HSE06 run on TiAu4 [C2/m], Ni substituting for Ti, 1 in 6 finished: density of states within about 0.4 eV of the Fermi energy = 0.332 states/eV per atom